Formula, Space group, System, Method, Remark, Result
orthorhombic CoSe2, -, isolated Ta impurity, DFT (r2SCAN), it replaces Co, heat of solution at saturation 2.16 eV; change of volume 13.6 Å³ per solute atom; solute moment -0.2 μB
purple plague (AuAl2), Fm-3m, dilute Cu solute, DFT (r2SCAN), it replaces Au, heat of solution at saturation 0.05 eV; change of volume -6.7 Å³ per solute atom; strongest binding with a neighbouring vacancy 0.00 eV
In2PdCa, Cmcm, isolated Mn impurity, DFT (r2SCAN), it replaces In, heat of solution at saturation 0.27 eV; change of volume -3.3 Å³ per solute atom; solute moment 4.3 μB
Bi2MnSr, I4/mmm, isolated Cu impurity, r²SCAN+rVV10, it replaces Mn, heat of solution at saturation 0.40 eV; change of volume -7.8 Å³ per solute atom